Within ωB97M-V//ωB97X-D3(BJ), the gas-phase oxidative addition Cu(acac) + H2 → CuH2(acac) (acac: acetylacetonate) (remark: this method missed its lab check on transition metals' reaction enthalpies; a species has a lower, rearranged form; a species is a high-lying triplet, not what would really form) is found to have a reaction enthalpy at 298 K of 254.5 kJ/mol, a Gibbs energy of reaction at 100 °C and 1 bar of 287.0 kJ/mol, a Gibbs energy of reaction at 200 °C and 1 bar of 296.0 kJ/mol, a Gibbs energy of reaction at 300 °C and 1 bar of 305.0 kJ/mol and a Gibbs energy of reaction at 400 °C and 1 bar of 313.9 kJ/mol.
Within PBE0-D3(BJ)//ωB97X-D3(BJ), gaseous AsHCl2 (name: dichloroarsine) (remark: not checked against measurements) is found to have an adiabatic ionization energy of 9.92 eV, an adiabatic electron affinity of 1.75 eV and an anion vertical detachment energy of 3.75 eV.
Within rev-vdW-DF2//r²SCAN+rVV10, NH2 on OH-terminated hexagonal La2O3(0001) with 10.0 OH per square nanometre (molecular adsorption, coverage 0.83 nm⁻²) (remark: not checked against measurements; one of several forms of this termination; the surface is metastable, as it has a lower form) is found to have an adsorption energy (negative if bound) of -0.68 eV.
Within ωB97X-D3(BJ), gaseous TaF5(OMe2)⁻ (doublet, anion of: (dimethyl ether)pentafluorotantalum) is found to have a Hirshfeld charge on the Ta atom of 0.55 e, a least positive Hirshfeld charge on one F atom of -0.36 e, a most positive Hirshfeld charge on one F atom of -0.30 e, a Hirshfeld charge on the dimethyl ether ligand of 0.10 e, a Hirshfeld spin population on the Ta atom of 0.80 and a lowest Hirshfeld spin population on one F atom of 0.00.
Within RPBE + dilute-defect thermodynamics, an aluminum-on-zirconium antisite (Al_Zr) in Zr4Al3 (P6/mmm) (Wyckoff position 2e (Zr)) (remark: not checked against measurements) is found to have an effective formation energy at low temperature (stoichiometric crystal) of 1.43 eV.
An In atom (bonded to 3 Cl, and to 2 O of the surface) of intact adsorbed InCl3 on hydroxylated α-Al2O3(0001), with 15.3 bridging OH per nm² (coverage 0.73 per nm²) was studied in r²SCAN ΔSCF on r²SCAN+rVV10 geometries (remark: its lab check passed, but had no case like this; its calibration, in a metal, may not carry over), where its core-level In 3d5/2 binding energy (from the vacuum level of the adsorbate-free surface, calibrated to one measured line) equals 449.37 eV.
potassium interstitial in methylated silica glass (SiCOH) with two methyls per three silicon atoms (net charge +1, Fermi energy at midgap, cell average over ground-state sites) was studied in HSE06 on r²SCAN geometries (remark: not checked against measurements; the glass is a bond-switching model), where its solution energy (against a free K atom) equals -2.86 eV.
Within PBEsol ΔSCF on r²SCAN+rVV10 geometries, a surface Rh atom (bonded to 9 Rh, and to C of the adsorbate; 0.1 Å above the adsorbate-free surface's top heavy atom) beside reacted GaEt3 (split into C2H5Ga (on Rh) and 2 × C2H5 (on Rh)) on clean Rh(111) (areal coverage of 1.01 per square nanometer) (remark: its lab check passed, but had no case like this; other products may be lower) is found to have a core-level Rh 3d5/2 binding energy (from the Fermi level, calibrated to one measured line) of 307.02 eV and a core-level Rh 3d5/2 binding-energy shift (relative to the substrate's own line) of -0.20 eV.
Within CCSD(T)//ωB97X-D3(BJ), the gas-phase electron-impact dissociative ionization SF + e⁻ → S⁺ + F + 2e⁻ (remark: not checked against measurements) is found to have a thermochemical threshold energy at 0 K of 13.79 eV.
The reaction Ru(EtCp)2 → Ru(EtCp)* + EtCp* (Ru(EtCp)2 = bis(ethylcyclopentadienyl)ruthenium) at a full inhibitor layer of 3-hexyne (bound by hexyne → C6H9* + ½ H2; 3.4 per nm²), less one molecule per cell, on clean Co(0001) (cell footprint 1.47 nm²) was studied in r²SCAN+rVV10 (remark: not checked against measurements; from a constrained structure, not a true saddle), where its transition-state energy (relative to the separated reactants) equals 2.09 eV, its activation barrier (from the adsorbed state) equals 2.91 eV and its shift of the transition-state energy by the inhibitor (inhibited less uninhibited surface, each at its best site) equals 2.70 eV.
Within ωB97M-V//r²SCAN+rVV10, the etch step (*Ge)2(*SiH)Ge(OH) + H2O(g) → (*Ge)2Ge(OH)2 + *SiH2 (H2O breaking the Ge-Si dimer bond) on Si0.5Ge0.5(100) 2×1 with a single H bonded to each dimer atom (simulation cell with a 1.22 nm² cross-section parallel to the surface) (remark: r2SCAN+rVV10 missed its lab check on barriers; one random arrangement of the alloy) is found to have an activation barrier (from the adsorbed state) of 1.55 eV, a transition-state energy (relative to the separated reactants) of 1.03 eV and a reverse barrier of 1.52 eV.
Within RPBE ΔSCF on r²SCAN+rVV10 geometries, a Cl atom (in Cl4Ta; bonded to Ta, and to Mo of the surface) of reacted TaCl5 (split into Cl4Ta (on Mo and O) and Cl (on Mo)) on Mo(110), with half a layer of O in threefold hollows (2×1) (coverage 0.89 per nm²) (remark: not checked against measurements; other products may be lower) is found to have a core-level Cl 2p3/2 binding-energy shift (relative to Cl bonded to Ta in gaseous TaCl5, the mean over its unlike such atoms, after adding the adsorbate-free surface's work function) of -1.98 eV.
Within scalar-relativistic r²SCAN, a pair of neutral O and Ge atoms in vacuum (lowest-energy electronic solution found, interaction potential in units of the bare nucleus–nucleus Coulomb energy) (remark: not checked against measurements) is found to have a screening function (0.15 Å apart) of 0.353, a screening function (0.2 Å apart) of 0.268, a screening function (0.25 Å apart) of 0.212, a screening function (0.3 Å apart) of 0.172, a screening function (0.35 Å apart) of 0.136 and a screening function (0.4 Å apart) of 0.107.
Within DFT-r2SCAN, an O atom (bonded to 3 In and 1 Zn; 3.95 Å from the defect) at interstitial H (charge -1; as H on metal; nearest metals Zn at 1.7 Å, Zn at 1.7 Å, In at 2.5 Å, Ga at 3.0 Å and Zn at 3.2 Å) in In-Ga-Zn oxide (amorphous, 2:1:1 metal atomic ratio) (remark: such values missed their lab check; a learned potential made the glass; usually not the lowest form at this charge) is found to have a quadrupole coupling C_Q of ¹⁷O of -1.63 MHz and a field-gradient asymmetry η of 0.89.
The reaction Si-H + HCl → Si-Cl + H2 of one molecule with one Si-H bond in a-SiCN:H (39 at.% H, Si36N22C28H54) (at one 1.5 Å bond picked as typical, with the attacked Si bonded to 1 H, 1 N and 2 C, and the leaving H to 1 Si, in the product) was studied in r²SCAN+rVV10 (remark: the glass is a bond-switching model), where its distance from the attacked Si to the molecule's Cl equals 2.12 Å.
Within LAK on r²SCAN geometries, an O atom (bonded to 1 Ga and 2 Zn; 2.86 Å from the defect) at an O vacancy holding two H (charge 0; as two H on metals; the missing O was bonded to 2 In and 2 Zn; nearest metals Zn at 1.8 Å, In at 2.2 Å, In at 2.4 Å, Zn at 3.0 Å and Ga at 3.4 Å) in In-Ga-Zn oxide (amorphous, 1:1:2 metal atomic ratio) (remark: such values missed their lab check; a learned potential made the glass) is found to have a quadrupole coupling C_Q of ¹⁷O of 4.77 MHz.
C_i diffusion in ordered Hf0.5Zr0.5O2 (Pc) (an ordered alloy, path: the lowest for long-range travel along one line, charge +4) was studied in DFT-r2SCAN (remark: a rival form or path lies close; not checked against measurements), where its migration volume (positive if pressure raises the barrier) equals -3.2 Å³, its slope of the migration barrier with tensile biaxial strain in the (001) plane equals 34 meV/% and its slope of the migration barrier with tensile strain under uniaxial stress along [100] equals 28 meV/%.
Within r²SCAN ΔSCF, an O atom (neighbours Ga at 1.82 Å (which has 4 O), Zn at 1.95 Å (4 O), In at 2.02 Å (6 O), In at 2.61 Å (6 O); 3.82 Å from the defect) at an O vacancy (charge +2; the missing O was bonded to 1 In, 1 Ga and 1 Zn; nearest metals Zn at 2.3 Å, In at 3.3 Å, Ga at 3.3 Å and In at 3.6 Å) in amorphous InGaZnO4 of low density (4.75 g/cm³) (remark: not checked against measurements; a learned potential made the glass; without the cell's charged background, about 0.2 eV higher per unit of positive charge) is found to have a core-level O 1s binding-energy shift (relative to its element's mean in the defect-free film) of 0.09 eV.
tetragonal (P42/nmc) ZrO2 with Y on 12.5% of the cation sites, Ti on 6.25% of the cation sites and compensating vacancies on 3.12% of the O sites (stress-free, one quasi-random Zr26Y4Ti2O62 cell) was studied in r²SCAN+rVV10 (remark: the tetragonal cell is distorted, and is tetragonal only on average), where its density equals 5.889 g/cm³.
The reaction [C5H9O2]* + HfCp(NMe2)3 → NMe2* + [C5H9O2]Hf(C5H5)(NMe2)2 (HfCp(NMe2)3 = (cyclopentadienyl)tris(dimethylamido)hafnium) at a full inhibitor layer of pivalic acid (bound by tBuCOOH + OH* → C5H9O2* + H2O; 2.8 per nm²), less one molecule per cell, on amorphous SiO2 with 4.1 OH per nm² (1.45 nm² cell, gas at 10 Pa) was studied in transition-state theory on rev-vdW-DF2//r²SCAN+rVV10 (remark: not checked against measurements; from a constrained structure, not a true saddle; one patch of a glass that a learned potential made; the slab has a lower form; with estimated vibrations), where its log10 of the net rate per site in s⁻¹, ignoring competing reactions (150 °C) equals -19.0, its log10 of the net rate per site in s⁻¹, ignoring competing reactions (250 °C) equals -16.3 and its log10 of the net rate per site in s⁻¹, ignoring competing reactions (350 °C) equals -14.4.
the aqueous reaction CH3C(O)OOH + SiH2(CH3)(SiH2OH) → CH3COOH + SiH2(CH3)(OSiH2OH) (undissociated molecules at 1 mol/L in pure water, no explicit solvent) was studied in DLPNO-CCSD(T)/CBS//B3LYP-D4 plus ωB97M-V/SMD solvation (remark: checked against only a few measurements), where its Gibbs energy of reaction at 25 °C equals -559.8 kJ/mol.
The reaction B-N + NH3 → B-NH2 + H-N of one molecule with one B-N bond in amorphous SiBCN with 8 at.% H (Si28B24N54C8H10 model) (at one 1.46 Å bond picked for a low transition state, with the attacked B bonded to 1 N and 2 C, and the leaving N to 1 B and 2 Si at angles of 98° and 130° to the bond, with the molecule beside it, before it reacts) was studied in r²SCAN+rVV10 (remark: the glass is a bond-switching model), where its distance from the attacked B to the leaving N equals 1.51 Å, its distance from the attacked B to the molecule's N equals 1.60 Å, its distance from the molecule's N to the transferred H equals 1.02 Å and its distance from the leaving N to the transferred H equals 2.30 Å.
the gas-phase protolysis Ni(CH2CHCH2)Cp + HCOOH → Ni(CH2CHCH2)(HCOO) + CpH was studied in transition-state theory with Eckart tunneling on ωB97M-V//ωB97X-D3(BJ) (remark: this method missed its lab check on rates; part of the path wasn't followed, so the barrier may be higher), where its log10 of the reaction probability per collision (100 °C, high-pressure limit) equals -13.7, its log10 of the reaction probability per collision (200 °C, high-pressure limit) equals -12.1, its log10 of the reaction probability per collision (300 °C, high-pressure limit) equals -10.9 and its log10 of the reaction probability per collision (400 °C, high-pressure limit) equals -10.1.
Within DFT-r2SCAN, a nitrogen-on-oxygen substitution (N_O) in m-HfO2 (O site with 3 Hf ligands, mean bond length 2.08 Å, net spin moment 0 μB when the charge is +3 and 1 μB when it is +2, metastable geometry at charge +3) (remark: one charge is never the lowest (negative U); a lower electronic state was found; one charge would lose its carrier to a band; such values missed their lab check) is found to have an effective phonon energy (charge +3, along the +3/+2 configuration coordinate) of 29 meV, a relaxation energy (charge +2, from the geometry of charge +3) of 1.17 eV, a Huang Rhys factor (charge +2, from the geometry of charge +3) of 30, an effective phonon energy (charge +2, along the +3/+2 configuration coordinate) of 33 meV and an emission width at 0 K (electron capture at charge +3) of 0.56 eV.
Within optB88-vdW//rev-vdW-DF2, the reaction RuCp2* + H* → Ru(Cp)* + CpH* on Ru/Si-terminated CsCl-type RuSi(110) (remark: the same calculation in rev-vdW-DF2 missed its lab check; the path may rise further; only an estimate, as no saddle converged) is found to have an activation barrier from the separately adsorbed reactants of 0.08 eV.
loss of a C atom from CH3C(C)CH* to the Al/Sc-terminated Al3Sc(111) surface, leaving CH3CCH* + C* was studied in harmonic transition-state theory on optB88-vdW//rev-vdW-DF2 (remark: the same calculation in rev-vdW-DF2 missed its lab check on barriers), where its log10 of the forward rate constant in s⁻¹ (200 °C) equals -1.4, its log10 of the forward rate constant in s⁻¹ (300 °C) equals 1.1 and its log10 of the forward rate constant in s⁻¹ (400 °C) equals 2.8.
Within scalar-relativistic ωB97M-V, a pair of neutral Y and Te atoms in vacuum (zero of energy at infinitely separated atoms, lowest electronic state obtained) (remark: not checked against measurements) is found to have an interaction energy (0.35 Å apart) of 8065.8 eV, an interaction energy (0.4 Å apart) of 5541.0 eV, an interaction energy (0.45 Å apart) of 3950.5 eV, an interaction energy (0.5 Å apart) of 2924.5 eV, an interaction energy (0.6 Å apart) of 1700.0 eV and an interaction energy (0.7 Å apart) of 1011.0 eV.
Within PBEsol ΔSCF on r²SCAN geometries, C on Si's site next to Zn on Si's site in diamond cubic Si (Fd-3m) (charge -2, atom: C with 3 Si at 1.93 Å and 1 Zn at 2.17 Å, part of the defect) (remark: such values missed their lab check; one k-point can split like atoms by about 0.3 eV) is found to have a core-level C 1s binding-energy shift (relative to C on Si's site at charge 0) of -1.38 eV.
An O atom (bonded to 2 In and 2 Ga; 2.75 Å from the defect) at interstitial H (charge -1; as H on metal; nearest metals Ga at 1.5 Å, Ga at 2.2 Å, Ga at 2.8 Å, Ga at 3.1 Å and Ga at 3.7 Å) in amorphous In-Ga oxide (In:Ga = 1:2) was studied in LAK on r²SCAN geometries (remark: such values missed their lab check; a learned potential made the glass; usually not the lowest form at this charge; includes a lasting rearrangement of the glass), where its quadrupole coupling C_Q of ¹⁷O equals 2.76 MHz.
Ti at the Rh(111)‖3C-SiC(111) coincidence interface, SiC being Si-terminated (solute coverage 1 atom per 0.75 nm², 4:3 coincidence cell, 30° rotation, SiC strained 0.7% and 0.7%) was studied in DFT-PBEsol (remark: not checked against measurements; an idealized interface, with no sites tried inside the SiC), where its segregation energy from a substitutional site in bulk Rh (negative if bound) (most stable site) equals -0.13 eV.
the reaction Mo((CH3)3CN)2(N(CH3)2)N* → Mo((CH3)3CN)2N* + N(CH3)2* on Mo/N-terminated β-Mo2N(001) was studied in harmonic transition-state theory on rev-vdW-DF2 (remark: this method missed its lab check on barriers; the program warned about an electronic state), where its log10 of the forward rate constant in s⁻¹ (200 °C) equals 5.9, its log10 of the forward rate constant in s⁻¹ (300 °C) equals 7.3, its log10 of the forward rate constant in s⁻¹ (400 °C) equals 8.2 and its log10 of the backward rate constant in s⁻¹ (300 °C, per site at unit coverages) equals 10.0.
Within HISS, a pair made of a carbon vacancy defect and a titanium-on-silicon substitution (Vac_C–Ti_Si) in 4H-SiC (hk configuration, C(h) and Si(k) sites, total magnetic moment 0 μ_B for q = 0 and 1 μ_B for q = -1) (remark: the spin is unsure; a lower electronic state was found; such values missed their lab check) is found to have an emission width at 0 K (electron capture at charge 0) of 0.40 eV and an emission width at 0 K (hole capture at charge -1) of 0.41 eV.